Computed values

Task: estimate the RPBE//rev-vdW-DF2 result for the overall reaction WCl₆(g) + 3 SiH₄(g) → W(s) + 3 SiCl₂(g) + 6 H₂(g) (remark: this method missed its lab check, putting depositions too far uphill).
Answer: electronic reaction energy 0.50 eV, reaction free energy with each gas at 1 bar (200 °C) -3.11 eV, reaction free energy with each gas at 1 bar (300 °C) -3.79 eV and reaction free energy with each gas at 1 bar (400 °C) -4.48 eV

Task: estimate the RPBE//rev-vdW-DF2 result for the reaction TiCpCl3(g) + 7 SiH3Cl(g) → TiSi2(s) + CpH(g) + 5 SiCl2(g) + 10 H2(g) (remark: this method missed its lab check, putting depositions too far uphill).
Answer: electronic reaction energy 7.20 eV, reaction free energy with each gas at 1 bar (200 °C) 1.95 eV, reaction free energy with each gas at 1 bar (300 °C) 0.97 eV and reaction free energy with each gas at 1 bar (400 °C) -0.01 eV

Task: estimate the r²SCAN+rVV10//rev-vdW-DF2 result for ZrSi₂(s) formation via ZrCl₄(g) + 4 SiH₃N(CH₃)₂(g) → ZrSi₂(s) + 4 CH₃NCH₂(g) + 2 SiCl₂(g) + 8 H₂(g) (remark: this method missed its lab check, putting depositions too far uphill).
Answer: electronic reaction energy 10.11 eV, reaction free energy with each gas at 1 bar (200 °C) 3.69 eV, reaction free energy with each gas at 1 bar (300 °C) 2.57 eV and reaction free energy with each gas at 1 bar (400 °C) 1.44 eV

Task: estimate the RPBE//rev-vdW-DF2 result for the reaction Ni(Me-amd)2(g) + 3 chd(g) → Ni(s) + 3 C6H6(g) + 2 C2H4(g) + 4 HCN(g) + 6 H2(g) (Me-amd: N,N'-dimethylacetamidinate, chd: 1,3-cyclohexadiene) (remark: this method missed its lab check, putting depositions too far uphill).
Answer: electronic reaction energy 4.77 eV, reaction free energy with each gas at 1 bar (200 °C) -4.01 eV, reaction free energy with each gas at 1 bar (300 °C) -5.49 eV and reaction free energy with each gas at 1 bar (400 °C) -6.98 eV